Calculated properties

GGA-PBEsol gives the neutral V(Si) defect in CaPd2Si2 (I4/mmm) (25-site supercell, all Δμ = 0 relative to the elemental phases) a formation energy E_f of 2.11 eV. vdW-DF-C09 predicts that the neutral Se(Ge) defect in a sheet of GeSb2Se4 (28-site supercell, all Δμ = 0 relative to the elemental phases) (remark: doubtful: it includes the strain energy of another functional's geometry) has a formation energy E_f of 1.18 eV.